When the reaction SiCl3F* → SiCl3* + F* on NbSi2(10-12) is calculated with non-spin-polarized r2SCAN+rVV10//rev-vdW-DF2 (remark: the same calculation in rev-vdW-DF2 missed its lab check; these minima needn't be the lowest), the forward activation energy from the local minimum immediately preceding the transition state is 0.589 eV and the reverse reaction barrier, E_b,rev, from the minimum reached by downhill relaxation from the TS to the product side is 0.393 eV.
We ran ωB97M-V//r2SCAN+rVV10 on H2S/freestanding 1L-MoS2 with V_S in the top S plane at a concentration of 1 per 16 sites of that plane (associative (non-dissociative) adsorption at 0.72 nm⁻²) (remark: not checked against measurements) and found that its E_ad (negative values indicate attraction to the surface) is -0.38 eV.
We ran HSE06 on r2SCAN geometries (VASP) on substitutional Tl solute on the Ga site at a coherent (111) twin boundary in GaP (F-43m) (rotation twin boundary, defect charge 0, with respect to the same defect in the bulk) (remark: not checked against measurements) and found that its site energy at 1.2 Å from the fault center toward the anion face (hexagonal stacking) is -0.033 eV and its E_seg (cubic stacking, 2.0 Å from the fault midplane toward the cation face) is -0.003 eV.
We ran DD-PBE0 on an interstitial N2 molecule in amorphous In-Ga oxide (In:Ga = 1:1) (at a site beside a void where it rests at charge 0 as an N2 molecule, with N bonded to In at 2.60 Å, and N bonded to Ga at 2.28 Å, Fermi level at the conduction band minimum, against N2 gas) (remark: a learned potential made the glass; not checked against measurements; without dispersion; one site in one model) and found that its E_f (q = 0) is 0.83 eV.
We ran HSE06 on r2SCAN geometries on an O atom (bonded to 2 In and 1 Zn; to 2 In, 1 Ga and 1 Zn without the defect; 3.72 Å from the defect) at interstitial H (charge -1; as a hydroxyl; nearest metals In at 2.6 Å, In at 2.6 Å, Zn at 2.7 Å, Zn at 2.8 Å and Zn at 3.0 Å) in amorphous mixed oxide of indium, gallium and zinc in the atomic proportions 2:1:2 (remark: such values missed their lab check; a learned potential made the glass; it may ionize in a larger cell; metals trap two of the electrons, and in HSE06 such forms are almost never as stable as charge +1; includes a lasting rearrangement of the glass) and found that its ¹⁷O QCC (C_Q) is 5.01 MHz.
We ran HSE on an O vacancy (charge +1; the missing O was bonded to 3 In and 1 Ga; nearest metals In at 2.4 Å, In at 2.4 Å, In at 2.6 Å, Ga at 2.9 Å and Zn at 3.1 Å) in amorphous mixed oxide of indium, gallium and zinc in the atomic proportions 1:2:1 (remark: not checked against measurements; a learned potential made the glass; it may ionize in a larger cell) and found that its E(q) − [E(q+1) + E(q−1)]/2 (positive means charge state q is never stable) is 0.76 eV.
When GaMe3 adsorbed on bare monoclinic HfO2(-111) (associative (non-dissociative) adsorption at 0.76 nm⁻²) is calculated with RPA@PBEsol//r2SCAN+rVV10 (remark: not checked against measurements), the E_ad (negative values indicate attraction to the surface) is -1.35 eV.
We ran r2SCAN-D4/SMD//B3LYP-D4 on the aqueous oxidation of the Si-H bond of Si(OSiH3)3-H (a cluster model of silicon's native oxide) by H2O2 with NH3 (nonconcerted oxidation, 3 additional explicit H₂O, 1 M preformed etchant complex) (remark: this method missed its lab check; the change with temperature is unreliable) and found that its log10 k (Eyring, per bond, k in s⁻¹, 80 °C, 1 M preassociated etchant) is 2.3.
We ran r2SCAN on r2SCAN+rVV10 geometries on a surface Al atom (bonded to 3 O, and to F of the adsorbate; 0.2 Å above the adsorbate-free surface's top heavy atom) beside intact adsorbed CHF3 on bare α-Al2O3 (0001) substrate (θ = 0.73 nm⁻²) and found that its Bader charge on Al in the ground state is 2.48 e and its net Bader charge of the core-ionized aluminum atom, core-hole charge included is 2.97 e.
When the decomposition SiH2Cl2* → SiHCl2* + H* over Si-terminated IrSi(011), indexed with b < a < c is calculated with harmonic transition-state theory on optB88-vdW//rev-vdW-DF2 (remark: the same calculation in rev-vdW-DF2 missed its lab check on barriers), the log10 of the rate constant of the forward reaction in s⁻¹ at 200 °C is 11.3, the log10 of the rate constant of the forward reaction in s⁻¹ at 300 °C is 11.5, the log10 of the rate constant of the forward reaction in s⁻¹ at 400 °C is 11.6, the lg(k_rev/s⁻¹) at 300 °C, site-normalised, unit coverages is 0.0 and the log10 of the probability of reaction per surface impingement from the gas at 300 °C is -0.6.
We ran RPBE//r2SCAN+rVV10 on the reaction MoO2Cl* + H2 → (MoO2Cl·H2)* (with its H-H bond parted) on TiN(111), with a full layer of O in the places of the next N, and H on one O in three, carrying the product of O-H* + MoO2Cl2 → O-MoO2Cl* + HCl (0.93 nm² supercell) (remark: not checked against measurements; other bonds change too) and found that its transition-state energy relative to the separated reactants is 2.29 eV, its largest local barrier along the path, from an on-path minimum is 1.87 eV and its reaction energy to the adsorbed products relative to the separated reactants (annealed surface) is -0.48 eV.
We ran B3LYP-D4/C-PCM on the first transition state in the aqueous cleavage of the Ge-N bond of Ge(OH)3-NHGe(OH)3 (a cluster model of the oxidised surface of a nitride of Ge) by H2O2 (keeping its O-O bond) (3 further explicit waters, etchant at 1 mol/L, associative path; at this point: Ge-O forms and H transfer) and found that its internuclear distance of the scissile Ge–N bond to the leaving group is 1.840 Å, its modulus of the imaginary frequency ω_i is 506 1/cm, its length of the forming Ge–O bond is 2.097 Å and its angle θ between the incipient bond and the bond to the leaving group (LG) is 89 deg.
When Al(C2H5)2Cp adsorbed on Al/Rh-terminated RhAl(110) is calculated with detailed balance with unit sticking on optB88-vdW//rev-vdW-DF2 (remark: the same calculation in rev-vdW-DF2 missed its lab check on binding energies), the log10(k_des/s⁻¹) at 200 °C is -3.9, the log10(k_des/s⁻¹) at 300 °C is 0.4 and the log10(k_des/s⁻¹) at 400 °C is 3.4.
We ran r²SCAN on a Ga atom (bonded to 4 O; 2.83 Å from the defect) at interstitial H (charge -1; as a hydroxyl; nearest metals Ga at 2.3 Å, Ga at 2.8 Å, In at 3.3 Å, In at 3.3 Å and In at 3.6 Å) in InGaZnO4 (amorphous, quench rate = 270 K/ps) (remark: not checked against measurements; a learned potential made the glass; metals trap two of the electrons, and in HSE06 such forms are almost never as stable as charge +1; without the cell's charged background, about 0.2 eV higher per unit of positive charge; with the core hole its sign may differ) and found that its initial-state gallium 1s core-electron binding energy minus its mean value in the film without defects is 0.62 eV and its initial-state Ga 1s core-level binding energy shift relative to the same atom in the defect-free structure is 0.02 eV.
We ran PBEsol on r2SCAN geometries on solute Ag atoms in W (Im-3m) (remark: the same calculation in r2SCAN missed its lab check on differences between solutes) and found that its equilibrium E_a for diffusion via vacancies, from the ground-state site is 4.64 eV.
We ran PW6B95-D3(BJ)//ωB97X-D3(BJ) on an intermediate of the gas-phase ligand exchange Ru(dmpd)2 + Al(CH3)3 → Ru(dmpd)(CH3) + Al(dmpd)(CH3)2 (singlet, with both the old and the new bonds; dmpd: 2,4-dimethylpentadienyl) (remark: not checked against measurements) and found that its ΔH_298 with respect to the isolated reactants is -29.1 kJ/mol.
We ran optB88-vdW//rev-vdW-DF2 on an adlayer of atomic C on N-terminated ε-TaN(10-11) (1.12 nm² cell) (remark: not checked against measurements; the surface itself rearranges) and found that its average formation energy per adsorbed species at 8.9 per square nanometre, relative to CH4 and H2 in the gas phase is 2.79 eV, its average formation energy per adsorbed species at 9.8 per square nanometre, relative to CH4 and H2 in the gas phase is 2.83 eV, its average formation energy per adsorbed species at 10.7 per square nanometre, relative to CH4 and H2 in the gas phase is 2.90 eV and its average formation energy per adsorbed species at 11.6 per square nanometre, relative to CH4 and H2 in the gas phase is 3.05 eV.
When Mn on Ga's site next to a vacancy of Ga in wurtzite GaN (P63mc) (net spin 1 μB at charge +2 and 2 μB at charge +1) is calculated with DD-r2SCAN + one-dimensional multiphonon theory with HSE06 coupling (remark: the spin is unsure; may be a broken-symmetry spin state; such values missed their lab check badly, and real capture can be far faster), the σ_p(T = 300 K) for direct multiphonon capture of a hole at a defect of charge +1 is 1.9e-17 cm².
We ran optB88-vdW//rev-vdW-DF2 on Cp adsorbed on Si-terminated CoSi2(111) (remark: the same calculation in rev-vdW-DF2 missed its lab check) and found that its reaction energy of formation from gaseous CH4 and gaseous H2 is 5.47 eV.
When the reaction [C4H9S]* + CoCp(CO)2 → C5H5* + [C4H9S]Co(CO)2 (CoCp(CO)2 = dicarbonyl(cyclopentadienyl)cobalt) at a full inhibitor layer of butanethiol (bound by BuSH → C4H9S* + ½ H2; 5.7 per nm²) on pristine Ru(0001) (1.57 nm² supercell) is calculated with r2SCAN+rVV10 (remark: not checked against measurements; a higher saddle may lie on the way; an inhibitor lifts off the surface, over an unknown barrier; from a constrained structure, not a true saddle; includes a rearrangement of the surface; other bonds change too; the products lie above the transition state; the top may be a constrained point on the way into the layer), the transition-state energy relative to the separated reactants is 1.98 eV.
We ran harmonic transition-state theory on r2SCAN+rVV10//rev-vdW-DF2 on the reaction SiCl2N(C(CH3)(NCH3))(CH3)* → Me-amd* + SiCl2* on Sc/Si-terminated ScSi(010) (axes c < a < b) (Me-amd: N,N'-dimethylacetamidinate) (remark: the same calculation in rev-vdW-DF2 missed its lab check on barriers; the program warned about an electronic state; further bonds break past the saddle) and found that its log10 of the rate constant of the forward reaction in s⁻¹ at 200 °C is 10.2, its log10 of the rate constant of the forward reaction in s⁻¹ at 300 °C is 10.6, its log10 of the rate constant of the forward reaction in s⁻¹ at 400 °C is 11.0 and its lg(k_rev/s⁻¹) at 300 °C, site-normalised, unit coverages is 1.2.
When the reaction cyclo[C(CC)CHCHCHCH]* → CHCHCHCHCCC* on Mo(110) is calculated with harmonic transition-state theory on r2SCAN+rVV10//rev-vdW-DF2 (remark: the same calculation in rev-vdW-DF2 missed its lab check on barriers), the log10 of the rate constant of the forward reaction in s⁻¹ at 200 °C is 3.9, the log10 of the rate constant of the forward reaction in s⁻¹ at 300 °C is 5.6, the log10 of the rate constant of the forward reaction in s⁻¹ at 400 °C is 6.7 and the 300 °C reverse rate constant, log10(k/s⁻¹) is 3.0.
When the B interstitial (B_i) in zinc blende SiGe (ordered alloy, total magnetic moment 0 μB for q = +1 and 1 μB for q = 0, metastable configuration for q = 0) is calculated with HISS (remark: one charge is never the lowest (negative U); other motions may carry the capture; one vibration describes it poorly; from an extrapolated curve; such barriers missed their lab check, and real ones can be far lower), the Marcus barrier for hole capture in charge state 0 is 0.01 eV.
We ran ωB97M-V/SMD//B3LYP-D4 on the second transition state in the aqueous cleavage of the Si-C bond of Si(OH)3-CH3 (a cluster model of a low-k organosilicate) by OH⁻ (3 further explicit waters, etchant at 1 mol/L, associative path; at this point: Si-C breaks and H transfer) and found that its Wiberg bond order (WBO) of the silicon–carbon bond to the leaving group is 0.19, its central Si atomic charge (IAO) is 1.88 e and its charge of the departing C atom in the intrinsic atomic orbital basis is -1.08 e.